Computed values

Crystal, Space group, Case, Method, Remark, Result
a bilayer of boron phosphide on MoSSe (Se-Mo-S from the bottom) in AbA Ca stacking, -, "sites lettered from the bottom, anions in capitals, strained to a common lattice", optB86b-vdW, not checked against measurements; sensitive to the choice of valence shells, stacking energy relative to AbA Bc 38.18 meV per unit cell; vdW gap d_vdW (atomic plane to atomic plane) 3.504 angstrom
amorphous In-Zn oxide (In:Zn = 5:1), -, nearest metal to an H on metal at interstitial H (charge -1), HSE06 ΔSCF on r2SCAN geometries, not checked against measurements; a learned potential made the glass; some sites aren't minima in HSE06; some sites include a lasting rearrangement of the glass; most sites probably have a lower form, In 3d ΔBE spread (1σ over the 25 selected sites that are In) 0.29 eV
ordered Hf0.5Zr0.5O2, Pc, "Ti_Hf-H_i pair, polar orthorhombic phase, Hf and Zr in alternate (001) planes, charge 0, spin 1/2, about C1 symmetry, nucleus: O with 1 H at 0.97 Å, 1 Ti at 2.15 Å, 1 Hf at 2.26 Å and 1 Zr at 2.33 Å, 2.15 Å from the atom with the most spin", PBEsol on HSE06 geometries, -, isotropic ¹⁷O hyperfine constant A_iso 3.33 MHz; anisotropic part b of the ¹⁷O hyperfine interaction (A∥ = a_iso + 2b) -1.19 MHz; ¹⁷O quadrupole coupling constant -5.52 MHz; N↑ − N↓ in the atom's Voronoi cell 0.009 electrons
reaction Ni(CO)4* → Ni(CO)3* + CO* on Ni-terminated δ-Ni2Si(100) (axes b < a < c) precovered with 4.8 I per nm², -, 1.05 nm² cell, harmonic transition-state theory on rev-vdW-DF2, "this method missed its lab check on clean surfaces' barriers; the layer rearranges into a higher form than its reference, and a lower one may exist; it may split as it lands; the saddle has no imaginary mode on a rigid slab; may be too fast, as any rise to the separated fragments isn't counted", log₁₀ of the forward rate constant kf (s⁻¹) at 200 °C 12.0; log₁₀ of the forward rate constant kf (s⁻¹) at 300 °C 12.1; log₁₀ of the forward rate constant kf (s⁻¹) at 400 °C 12.2
uncharged aqueous species [Pt(C2H3N3)(OH)4(H2O)], -, "octahedral, singlet, ligand bound by 1 ring N, protonated at ring N; ligand, in any protonation state: 1,2,4-triazole", B3LYP-D4/C-PCM with no outer waters, -, length of the bond between Pt and the ring N of the ligand 2.044 angstrom; d_min(Pt–OH) 1.966 angstrom; maximum Pt–OH bond distance 2.019 angstrom; Pt–O(H2O) bond length 2.114 angstrom
amorphous indium zinc oxide with an atomic In:Zn ratio of 2:1, -, "O atom (bonded to 3 In and 1 Zn; 3.95 Å from the defect) at an O vacancy holding two H (charge +2; as one H on metal and a hydroxyl; the missing O was bonded to 4 In; nearest metals In at 2.1 Å, In at 2.3 Å, In at 2.3 Å, In at 2.7 Å and Zn at 3.7 Å)", LAK on r2SCAN geometries, such values missed their lab check; a learned potential made the glass, ¹⁷O quadrupolar coupling constant C_Q 2.97 MHz
Ge–Ge bond rupture on OH⁻ attack in aqueous medium (germanium represented by the cluster Ge(GeH3)2F–GeH3), -, "3 further explicit waters, etchant at 1 mol/L, associative path", ωB97M-V/C-PCM//B3LYP-D4, this method missed its lab check; the change with temperature is unreliable; ωB97M-V's barriers for Ge and SiGe are far above those from measured etch rates, log10 of the Eyring rate constant per bond (s⁻¹) at 80 °C and 1 M etchant 0.0
Ti substituting for Al at the coincidence interface of NiAl(110) with Ru(0001), -, "one solute atom per 0.93 nm², matched at 8:15 surface cells, rotated by 30°, Ru strained by -0.2% and -2.2%", RPBE, "the same calculation in r2SCAN missed its lab check; an idealized interface, with no sites tried inside the Ru; the conductor would break within itself first", "effect of solute on work of separation, per solute atom, Rice-Wang (positive = cohesion-enhancing, negative = embrittling), NiAl-side fracture surface carrying the solute 0.16 eV"
ordered In₀.₂₅Al₀.₇₅P, "P4̄3m, cubic", "bismuth-for-aluminum substitution, chemically ordered alloy", HSE06, "spin-orbit coupling matters here, and is left out; the host's gap may be too narrow", (+/2+) thermodynamic transition level above the valence band edge 0.61 eV; (+/2+) thermodynamic transition level below the conduction band edge 1.79 eV; (0/+) thermodynamic transition level above the valence band edge 1.15 eV; (0/+) thermodynamic transition level below the conduction band edge 1.25 eV
an antiparallel bilayer of CdCl2 on HfSe2 in AbC BaC stacking, -, "sites lettered from the bottom, anions in capitals, strained to a common lattice", r2SCAN+rVV10, not checked against measurements, VBM at Γ relative to the vacuum level above -5.916 eV; layer 1 contribution to the VBM (layers counted from the bottom) 100 %; layer 2 contribution to the VBM (layers counted from the bottom) 0.00 %; vacuum-aligned CBM at M (top-side vacuum reference) -4.913 eV; layer 1 contribution to the CBM (layers counted from the bottom) 100 %; layer 2 contribution to the CBM (layers counted from the bottom) 0.00 %
the gas-phase reaction Hf(MeCp)2(CH3)2 + Si(OH)(NH2)3 → Hf(OSi(NH2)3)(MeCp)2(CH3) + CH4, -, second reactant: a molecular model of a silanol on nitride; surface modeled: silicon nitride, ωB97X-D3(BJ), -, "entropy of activation at 298 K and 1 bar (singlet pathway, from separated reactants) -219.9 J/(mol K); ZPE(TS) − ΣZPE(isolated reactants) for the singlet path 3.1 kJ mol⁻¹"
bare monoclinic HfO2(-111), -, "C atom (bonded to O and Co, and to O of the surface) of intact adsorbed dicobalt hexacarbonyl tert-butylacetylene, coverage 0.76 per nm²", HSE06 ΔSCF on r2SCAN+rVV10 geometries, "its lab check passed, but had no case like this; at best metastable, as a reacted form is lower; less sure, as electrons probably drifted into a level that the hole pulls down", "C 1s binding energy (referenced to the vacuum level of the adsorbate-free surface, calibrated to one measured line) 292.57 eV"
initial TS of water-driven Si–N bond breaking in Si(OH)3–NHSiH3 (silicon nitride cluster model) in aqueous solution, -, "2 further explicit waters, in pure water, associative path; at this point: Si-O forms and 2 H transfers", ωB97M-V/SMD//B3LYP-D4, -, Si–N(leaving group) Wiberg bond index 0.43; q_IAO(central Si) 1.84 e; q_IAO(leaving N) -0.93 e; Wiberg index for the partially formed Si-O bond 0.40
an extra Co atom in amorphous SiO2 of low density, -, "charge +1, mean over cells", PBEsol on r2SCAN geometries, not checked against measurements; the glass is a bond-switching model, "effective migration barrier over 10 Å, measured from the lowest site 0.67 eV"
silicon vacancy near the interface of HfO2/SiO2 on the (110) surface of Si, -, "2.7 Å into the Si from interface 4, the lower (110) face of Si against SiO2, at a site bonded to 4 Si, Fermi level at the VBM of Si, against Si", HSE06, one site in one model; a nearby site is lower; a lower state of another sort isn't counted; not converged with the cell's size; not checked against measurements, defect formation energy E_f for q = +2 2.85 eV; defect formation energy E_f for q = +1 2.84 eV
fluorinated wurtzite-phase ZnO(10-10) carrying 11.9 F/nm², -, "F atom (in F5Mo; bonded to Mo; one of 3 alike) of reacted MoF6 (split into F5MoO (with O from the slab, on Zn) and F (on Zn)), coverage 0.75 per nm²", r2SCAN ΔSCF on r2SCAN+rVV10 geometries, "not checked against measurements; the surface is metastable, as it has a lower form; other products may be lower", initial-state contribution to the F 1s core-level shift relative to F bonded to Mo in gas-phase MoF6 -0.01 eV
hexagonal BN, -, "Al_B-B_N pair, at the measured lattice, charge +3, spin 1/2, about Cs symmetry, nucleus: B with 3 N at 1.56 to 1.57 Å and 1 Al at 2.13 Å, part of the defect and with the most spin", HSE06, in a test radical the isotropic part was over 25% off the all-electron value, principal ¹¹B hyperfine coupling constant of smallest magnitude 109 MHz; principal ¹¹B hyperfine coupling constant with the second-largest absolute value 109 MHz; largest-magnitude principal value of the ¹¹B hyperfine tensor 211 MHz; core polarisation term of the ¹¹B isotropic HFCC -46.5 MHz
SnO2 glass, -, "reaction Sn-O + H2O → Sn-OH + H-O of one molecule with one Sn-O bond, at one 2.05 Å bond picked for a low transition state, with the attacked Sn bonded to 5 O, and the leaving O to 3 Sn at angles of 106° and 126° to the bond", r2SCAN+rVV10, a learned potential made the glass; other bonds change too, zero-point energy correction to the pre-reaction complex energy (relative to the free gas and the empty glass) 0.11 eV
a parallel bilayer of GaSe-type GaTe in AbbA AbbA stacking, -, "sites lettered from the bottom, anions in capitals", rev-vdW-DF2, not checked against measurements; sensitive to the choice of valence shells, energy referenced to the AbbA BccB configuration 86.76 meV per unit cell; vdW gap d_vdW (atomic plane to atomic plane) 4.218 angstrom
Pd(111) with adsorbed CF4 and no other surface species or termination layer, -, "coverage 0.95 per nm², intact", r2SCAN+rVV10, -, net atoms-in-molecules (Bader) charge on the adsorbate -0.04 e; Δφ upon adsorption -0.16 eV
orthorhombic Si2Ti, Fddd, "Cl randomly substituted for Si, 6.2 per 100 lattice sites, or 9% of the Si sites", PBEsol, -, typical dNN(Cl–Cl) 3.05 angstrom; typical nearest-neighbor distance from Cl to Ti 2.49 angstrom; typical nearest-neighbor distance from Cl to Si 2.69 angstrom; typical dNN(Ti–Ti) 3.14 angstrom; typical nearest-neighbor distance from Ti to Si 2.54 angstrom; typical dNN(Si–Si) 2.48 angstrom
bare Si(111) reconstructed 2×2 with adatoms and rest atoms, -, "Cl atom (in CH3AlCl; bonded to Al, and to Si of the surface) of reacted AlMe2Cl (split into CH3AlCl (on Si) and CH3 (on Si)), coverage 0.65 per nm²", PBEsol ΔSCF on r2SCAN+rVV10 geometries, "its lab check passed, but had no case like this; the real surface's full reconstruction is left out; other products may be lower", "Cl 2p3/2 binding energy (referenced to the vacuum level of the adsorbate-free surface, calibrated to one measured line) 204.63 eV"
amorphous In-Ga oxide (In:Ga = 3:1), -, "O atom (neighbours Ga at 1.86 Å (which has 4 O), In at 2.05 Å (4 O), In at 2.37 Å (6 O); 2.42 Å from the defect) at an O vacancy (charge 0; the missing O was bonded to 2 In and 1 Ga; nearest metals In at 1.6 Å, Ga at 1.6 Å, In at 2.3 Å, In at 3.2 Å and Ga at 3.5 Å)", LAK ΔSCF on r2SCAN geometries, not checked against measurements; a learned potential made the glass, O 1s core-level binding energy shift relative to the O average in the defect-free film 0.23 eV
amorphous indium gallium oxide with an atomic In:Ga ratio of 1:2, -, "O atom (bonded to 1 In and 2 Ga; 3.55 Å from the defect) at interstitial H (charge -1; as H on metal; nearest metals Ga at 1.5 Å, Ga at 2.5 Å, Ga at 3.0 Å, Ga at 3.1 Å and Ga at 3.3 Å)", r²SCAN, "not checked against measurements; a learned potential made the glass; usually not the lowest form at this charge; without the cell's charged background, about 0.2 eV higher per unit of positive charge; with the core hole its sign may differ", "initial-state contribution to the O 1s binding energy shift from the average over O atoms in the defect-free film 0.54 eV; O 1s binding energy shift in the initial-state approximation, relative to the same atom without the defect 0.17 eV"